Within DFT (r2SCAN), a neutral In monovacancy (next to 4 As) in monoclinic ordered InAs0.8Sb0.2 (Cm) (30-atom cell) is found to have a mean outward relaxation of the nearest neighbours around the defect of -0.255 Å and a maximum change in position of a host atom of 0.317 Å.